DFT results

With TM, we obtain for CoCuF$_{8}$FeSr (Cmm2) (remark: doubtful: it includes the strain energy of another functional's geometry) a ΔH$_{mix}$ relative to SrCuCo$_{2}$F$_{8}$ (Cmmm) and SrCuFe$_{2}$F$_{8}$ (Cmmm) of -0.746 meV atom⁻¹.